the O + Zr system (two neutral atoms in free space) (lowest unrestricted SCF solution located) was studied in scalar-relativistic r2SCAN, where its net number of unpaired electrons at 0.15 Å equals 0.00, its net number of unpaired electrons at 0.2 Å equals 0.00, its net number of unpaired electrons at 0.25 Å equals 2, its net number of unpaired electrons at 0.3 Å equals 2, its net number of unpaired electrons at 0.35 Å equals 2 and its net number of unpaired electrons at 0.4 Å equals 2. Within scalar-relativistic MP2, an isolated pair of neutral Y and La atoms (lowest electronic state found, spin-unrestricted) (remark: unlike r2SCAN's) is found to have a net number of unpaired electrons at 0.9 Å of 0.00 and a net number of unpaired electrons at 1 Å of 0.00. Within scalar-relativistic r2SCAN, an isolated pair of neutral Sc and Ba atoms (lowest electronic state found, spin-unrestricted) is found to have a net number of unpaired electrons at 1.3 Å of 5, a net number of unpaired electrons at 1.4 Å of 5, a net number of unpaired electrons at 1.5 Å of 3, a net number of unpaired electrons at 1.6 Å of 3, a net number of unpaired electrons at 1.8 Å of 3 and a net number of unpaired electrons at 2 Å of 3. the Ar + Ni system (two neutral atoms in free space) (lowest unrestricted SCF solution located) was studied in scalar-relativistic Hartree-Fock (remark: unlike r2SCAN's), where its net number of unpaired electrons at 0.5 Å equals 2, its net number of unpaired electrons at 1.4 Å equals 2, its net number of unpaired electrons at 1.5 Å equals 2, its net number of unpaired electrons at 1.6 Å equals 2 and its net number of unpaired electrons at 1.8 Å equals 2. the Ca + Mn system (two neutral atoms in free space) (lowest unrestricted SCF solution located) was studied in scalar-relativistic Hartree-Fock (remark: unlike r2SCAN's), where its net number of unpaired electrons at 1.2 Å equals 3, its net number of unpaired electrons at 1.3 Å equals 3, its net number of unpaired electrons at 1.4 Å equals 3, its net number of unpaired electrons at 2 Å equals 5, its net number of unpaired electrons at 2.2 Å equals 5 and its net number of unpaired electrons at 2.6 Å equals 7. Within scalar-relativistic r2SCAN, the Be + Ba system (two neutral atoms in free space) (lowest unrestricted SCF solution located) (remark: spin-contaminated, so the true ground state's may differ) is found to have a net number of unpaired electrons at 0.5 Å of 2, a net number of unpaired electrons at 1.5 Å of 2 and a net number of unpaired electrons at 1.6 Å of 2. Within scalar-relativistic r2SCAN, the Co + Hg system (two neutral atoms in free space) (lowest unrestricted SCF solution located) is found to have a net number of unpaired electrons at 2 Å of 3, a net number of unpaired electrons at 2.2 Å of 3 and a net number of unpaired electrons at 2.4 Å of 3. the Cl + Mo system (two neutral atoms in free space) (lowest unrestricted SCF solution located) was studied in scalar-relativistic PBE0 (remark: unlike r2SCAN's), where its net number of unpaired electrons at 0.4 Å equals 1, its net number of unpaired electrons at 0.45 Å equals 1 and its net number of unpaired electrons at 1.4 Å equals 3.